{"compound": "the reaction cyclo[CH(SiI3)CHCHCHCH]* → cyclo[CH(SiI2)CHCHCHCH]* + I* on Si/Ti-terminated C54-TiSi2(131) (axes a < b < c)", "method": "harmonic transition-state theory on rev-vdW-DF2", "remark": "this method missed its lab check on barriers; close to its periodic image, so may depend on the cell's size; it probably has a faster way to split", "log10(kf/s⁻¹) at 200 °C": 11.3, "log10(kf/s⁻¹) at 300 °C": 11.4, "log10(kf/s⁻¹) at 400 °C": 11.5, "log10 of the backward rate constant in site⁻¹ s⁻¹ at 300 °C and unit coverages": -7.6, "common logarithm of the reaction probability per molecule striking the surface from the gas at 300 °C": 0.0}
{"compound": "Mo(CH₂CHCHCH₂)₃ on Mo(110) with 11.4 preadsorbed H atoms per nm²", "system": "1.75 nm² surface supercell", "method": "rev-vdW-DF2", "nearest-neighbour distance from adsorbate Mo to surface Mo [angstrom]": 2.45, "shortest C-Mo distance (adsorbate C, surface Mo) [angstrom]": 2.21, "shortest H-Mo distance (adsorbate H, surface Mo) [angstrom]": 2.06, "longest C–C bond in the adsorbed species [angstrom]": 1.50, "longest Mo-C bond length in the adsorbate [angstrom]": 2.38}
{"compound": "gaseous MnCp(CO)2(NCMe)", "system": "name: (acetonitrile)dicarbonyl(cyclopentadienyl)manganese", "method": "binary-encounter-Bethe (BEB) theory on Hartree-Fock orbitals with an ωB97M-V threshold", "remark": "not checked against measurements", "total electron-impact ionization cross section at the peak [Å²]": 25.8, "incident electron energy at maximum ionization cross section [eV]": 86}
{"compound": "beta-Ga₂O₃", "system": "(v_O + C_O) complex, at O sites with 3 Ga neighbors (average 1.91 Å) and 4 Ga neighbors (average 2.01 Å), spin moment 1 μB in the +1 charge state and 0 μB in the 0 charge state, with the +1 charge state in a metastable structure", "method": "HISS", "remark": "one charge is never the lowest (negative U); such values missed their lab check", "vertical photoluminescence energy for electron capture at charge +1 [eV]": 0.82, "vertical absorption energy for exciting an electron from the defect at charge 0 to the conduction band [eV]": 3.72}